Simulation summary

* interstitial hydrogen impurity just beneath the (111) face of molybdenum, 9.7 H/nm² adlayer (5 per cell), weakest-bound atom placed in its most stable position at most 2.15 Å beneath the surface, all others adsorbed: BEEF-vdW on rescaled rev-vdW-DF2 geometries (remark: the same calculation in rev-vdW-DF2 missed its lab check on pure metals) relative energy vs. surface H 0.95 eV
* subsurface interstitial H under the Cu(100) surface, the most weakly bound atom of an adsorbed layer of 10.2 H atoms/nm² (6 per cell), with the others left on the surface, most stable site up to 2.15 Å deep: RPBE on rescaled rev-vdW-DF2 geometries (remark: the same calculation in rev-vdW-DF2 missed its lab check on pure metals; a host atom moved far off its site; metastable, as a structure with another adatom moved lies lower; reference state: metastable, as a structure with another adatom moved lies lower) relative energy vs. surface H 0.17 eV
* subsurface interstitial H under the Si/Ti-terminated C54-TiSi₂(131) surface, axes a < b < c, the most weakly bound atom of an adsorbed layer of 9.5 H atoms/nm² (7 per cell), with the others left on the surface, most stable site 2.15 to 4.3 Å deep: rev-vdW-DF2 (remark: this method missed its lab check on pure metals) relative energy vs. surface H 0.69 eV